Computed values

Sc3BiS6 (P21/m, no. 11) was studied in r²SCAN shifted to the HSE06 gap+SOC, where its refractive index at 589 nm for light polarized at 50° to a equals 3.37, its refractive index along the b axis at 589 nm equals 3.51 and its refractive index at 30° from [001] at a wavelength of 589 nm equals 3.52.